orthorhombic HfCoGe2 (space group Pbam) | r²SCAN | ΔE_f: -0.4 eV atom⁻¹
Cd23Be6GeSe30 (space group P1) | HSEsol | ΔE_f: -0.7 eV atom⁻¹